First-principles data

Crystal  Case  Method  Remark  Result
β-Si3N4(0001) with 6.0 NH2 and 6.0 NH per nm²  reaction N-HfCl2(NH2)* + NH3 → N-HfCl(NH2)2* + HCl (co-reactant's ligand exchange; following N-H* + HfCl4 → N-HfCl3* + HCl and then N-HfCl3* + NH3 → N-HfCl2(NH2)* + HCl; the grafted Hf is bonded to one N and three NH2 of the surface), 1.50 nm² cell  transition-state theory on ωB97M-V//r²SCAN+rVV10  r2SCAN+rVV10 missed its lab check on barriers; the products lie above the transition state  log10 of the rate constant of crossing the barrier in s⁻¹ (from an intermediate, 300 °C) 2.7; log10 of the rate constant of crossing the barrier in s⁻¹ (from an intermediate, 400 °C) 4.2
hydroxylated (101) surface of α-cristobalite SiO2, 4.9 OH nm⁻², all single silanols  reaction O-H* + ZrCl4 → O-ZrCl3* + HCl (first ligand exchange), cell cross-section 1.63 nm² parallel to the surface  transition-state theory on r²SCAN+rVV10  this method missed its lab check on barriers; a lower path may exist; the saddle may be that of another motion  log10 of the rate constant of crossing the barrier in s⁻¹ (from the adsorbed state, 100 °C) 5.8; log10 of the rate constant of crossing the barrier in s⁻¹ (from the adsorbed state, 200 °C) 7.5; log10 of the rate constant of crossing the barrier in s⁻¹ (from the adsorbed state, 300 °C) 8.6; log10 of the rate constant of crossing the barrier in s⁻¹ (from the adsorbed state, 400 °C) 9.4
otherwise hydrogen-terminated Si(110) surface  reaction CH3* + H* → CH4(g) (recombinative desorption) at two top atoms that surface each other across a trough (Si-CH3 and Si-H), cell cross-section 1.25 nm² parallel to the surface  transition-state theory on RPBE//r²SCAN+rVV10  r2SCAN+rVV10 missed its lab check on barriers  log10 of the rate constant of crossing the barrier in s⁻¹ (from the start of the path, 400 °C) -7.1; log10 of the rate constant of crossing the barrier in s⁻¹ (from the start of the path, 600 °C) -2.4; log10 of the rate constant of crossing the barrier in s⁻¹ (from the start of the path, 800 °C) 0.5; log10 of the rate constant of crossing the barrier in s⁻¹ (from the start of the path, 1000 °C) 2.6
otherwise bare Ge(001)-(2×1) strained +1.5% in plane  reaction SiH2* → SiH* + H* (decomposition of an adsorbed fragment; the group's H moves to a surface Ge atom that is bonded to its site) bridging neighbouring atoms of two dimers in one row (Ge and Ge), cell cross-section 2.64 nm² parallel to the surface  transition-state theory on HSE06-D3(BJ)//r²SCAN+rVV10  r2SCAN+rVV10 missed its lab check on barriers; a state with two lone dangling bonds may have a lower, spin-polarized form  log10 of the rate constant of crossing the barrier in s⁻¹ (300 °C) 4.5; log10 of the rate constant of crossing the barrier in s⁻¹ (400 °C) 5.8; log10 of the rate constant of crossing the barrier in s⁻¹ (500 °C) 6.7
hydroxylated β-Ga2O3(010) surface (5.8 terminal OH nm⁻², 5.8 bridging OH nm⁻²)  reaction O-H* + (O)2GaEt* → (O)3Ga* + C2H6 (later ligand exchange; following O-H* + GaEt3 → O-GaEt2* + C2H6 and then O-H* + O-GaEt2* → (O)2GaEt* + C2H6; the grafted Ga is bonded to two O and two OH of the surface), cell cross-section 1.37 nm² parallel to the surface  transition-state theory on r²SCAN+rVV10  this method missed its lab check on barriers  log10 of the rate constant of crossing the barrier in s⁻¹ (100 °C) -6.1; log10 of the rate constant of crossing the barrier in s⁻¹ (200 °C) -2.1; log10 of the rate constant of crossing the barrier in s⁻¹ (300 °C) 0.6; log10 of the rate constant of crossing the barrier in s⁻¹ (400 °C) 2.4
H-precovered Si(001)-(2×1), reaction site excepted, with one C atom as the nearest non-bonded top-layer neighbour of like type  reaction SiHCl3(g) → SiHCl2* + Cl* (dissociative adsorption) at the two atoms of one dimer (bare Si and bare Si), cell cross-section 2.36 nm² parallel to the surface  transition-state theory on rev-vdW-DF2//r²SCAN+rVV10  r2SCAN+rVV10 missed its lab check on barriers  log10 of the rate constant of crossing the barrier in s⁻¹ (from the adsorbed state, 800 °C) 10.7; log10 of the rate constant of crossing the barrier in s⁻¹ (from the adsorbed state, 1000 °C) 10.8
H-terminated Si0.5Ge0.5(001)-(2×1), pseudomorphically strained to Si (−2.0%)  reaction H* + H* → H2(g) (recombinative desorption) at neighbouring atoms of two dimers in one row (Si-H and Si-H), cell cross-section 2.36 nm² parallel to the surface  transition-state theory on r²SCAN+rVV10  this method missed its lab check on barriers; one random arrangement of the alloy  log10 of the rate constant of crossing the barrier in s⁻¹ (400 °C) -3.2; log10 of the rate constant of crossing the barrier in s⁻¹ (600 °C) 0.9; log10 of the rate constant of crossing the barrier in s⁻¹ (800 °C) 3.4; log10 of the rate constant of crossing the barrier in s⁻¹ (1000 °C) 5.2
adsorbate-free Ge-terminated Si(001) surface with 2×1 periodicity  reaction Al (adatom) + Ge (top layer) → Al (top layer) + Ge (adatom) (an adatom's exchange into the top layer), cell cross-section 2.36 nm² parallel to the surface  transition-state theory on HSE06-D3(BJ)//r²SCAN+rVV10  not checked against measurements  log10 of the rate constant of crossing the barrier in s⁻¹ (400 °C) 7.6; log10 of the rate constant of crossing the barrier in s⁻¹ (600 °C) 8.8; log10 of the rate constant of crossing the barrier in s⁻¹ (800 °C) 9.6; log10 of the rate constant of crossing the barrier in s⁻¹ (1000 °C) 10.1
(0001)-oriented α-Al2O3 with a hydroxylated surface, 15.3 bridge-bonded OH per nm²  reaction O-H* + O-AlEt2* → (O)2AlEt* + C2H6 (later ligand exchange; following O-H* + AlEt3 → O-AlEt2* + C2H6; the grafted Al is bonded to one O and one OH of the surface), cell cross-section 1.37 nm² parallel to the surface  transition-state theory on RPBE//r²SCAN+rVV10  r2SCAN+rVV10 missed its lab check on barriers  log10 of the rate constant of crossing the barrier in s⁻¹ (100 °C) 4.7; log10 of the rate constant of crossing the barrier in s⁻¹ (200 °C) 6.5; log10 of the rate constant of crossing the barrier in s⁻¹ (300 °C) 7.7; log10 of the rate constant of crossing the barrier in s⁻¹ (400 °C) 8.5
clean monoclinic ZrO2(-111) surface  etch step *Zr + *OH + HBr(g) → *Zr-Br + H2O(g) (HBr turning OH into H2O; once the site has reacted with 1 HBr), simulation cell with a 1.33 nm² cross-section parallel to the surface  transition-state theory on r²SCAN+rVV10  not checked against measurements  log10 of the rate constant of crossing the barrier in s⁻¹ (from the adsorbed state, 25 °C) 11.2; log10 of the rate constant of crossing the barrier in s⁻¹ (from the adsorbed state, 250 °C) 11.6; log10 of the rate constant of crossing the barrier in s⁻¹ (from the adsorbed state, 600 °C) 11.7
clean Si0.75Ge0.25(001)-2×1, strained to the lattice of Si (−1.0%)  reaction Si2H6(g) → Si2H5* + H* (dissociative adsorption) at the two atoms of one dimer (bare Si and bare Si), 2.36 nm² cell  transition-state theory on HSE06-D3(BJ)//r²SCAN+rVV10  r2SCAN+rVV10 missed its lab check on barriers; one random arrangement of the alloy  log10 of the rate constant of crossing the barrier in s⁻¹ (from the adsorbed state, 1000 °C) 10.8
otherwise H-covered Si(001)-2×1  reaction Si2H6(g) → SiH3* + SiH3* (dissociative adsorption; SiH3 goes to the Si atom and SiH3 to the Ga atom) at the two atoms of one dimer (bare Si and bare Ga), 2.36 nm² cell  transition-state theory on HSE06-D3(BJ)//r²SCAN+rVV10 with a ωB97M-V cluster correction  r2SCAN+rVV10 missed its lab check on barriers  log10 of the rate constant of crossing the barrier in s⁻¹ (from the adsorbed state, 800 °C) 9.4; log10 of the rate constant of crossing the barrier in s⁻¹ (from the adsorbed state, 1000 °C) 9.9
otherwise bare GaN(10-10)  reaction H* + H* → H2(g) (recombinative desorption) at two top atoms that surface each other across a trough (Ga-H and N-H), cell cross-section 1.32 nm² parallel to the surface  transition-state theory on HSE06-D3(BJ)//r²SCAN+rVV10  r2SCAN+rVV10 missed its lab check on barriers  log10 of the rate constant of crossing the barrier in s⁻¹ (700 °C) 5.9; log10 of the rate constant of crossing the barrier in s⁻¹ (900 °C) 7.1; log10 of the rate constant of crossing the barrier in s⁻¹ (1100 °C) 8.0
H-terminated Al0.25Ga0.75N(0001) apart from the reaction site  reaction Mg(C5H5)2(g) + NH2* → NH(MgC5H5)* + C5H6(g) (exchange with a surface group; the two bonds swap partners) at a surface Ga atom, 0.75 ML H coverage, H on an adjacent Ga, 1.04 nm² surface cell  transition-state theory on HSE06-D3(BJ)//r²SCAN+rVV10  not checked against measurements; a higher saddle may lie on the way; one random arrangement of the alloy; the saddle covers only a later part of the step; the surface rearranged as it relaxed  log10 of the rate constant of crossing the barrier in s⁻¹ (from the start of the path, 700 °C) 3.4; log10 of the rate constant of crossing the barrier in s⁻¹ (from the start of the path, 900 °C) 5.2; log10 of the rate constant of crossing the barrier in s⁻¹ (from the start of the path, 1100 °C) 6.5
pristine Ir(111) surface  reaction SiH2Cl* → SiH2* + Cl* (further dissociation; following SiH2Cl2 → SiH2Cl* + Cl*; the grafted Si is bonded to two Ir of the surface), cell cross-section 1.02 nm² parallel to the surface  transition-state theory on r²SCAN+rVV10  not checked against measurements; a ligand had already left the adsorbed group, unlike in the equation; the starting fragment isn't quite the equation's  log10 of the rate constant of crossing the barrier in s⁻¹ (100 °C) 10.0; log10 of the rate constant of crossing the barrier in s⁻¹ (200 °C) 10.5; log10 of the rate constant of crossing the barrier in s⁻¹ (300 °C) 10.8; log10 of the rate constant of crossing the barrier in s⁻¹ (400 °C) 11.1
clean monoclinic HfO2(-111) surface  ligand transfer O* + BF3 → O-BF2* + F*, which hands F to a top Hf atom (originally bonded to 6 O), simulation cell with a 1.31 nm² cross-section parallel to the surface  transition-state theory on RPBE//r²SCAN+rVV10  not checked against measurements; a higher saddle may lie on the way; the saddle covers only a later part of the step  log10 of the rate constant of crossing the barrier in s⁻¹ (from the adsorbed state, 150 °C) 9.8; log10 of the rate constant of crossing the barrier in s⁻¹ (from the adsorbed state, 250 °C) 10.5; log10 of the rate constant of crossing the barrier in s⁻¹ (from the adsorbed state, 350 °C) 11.0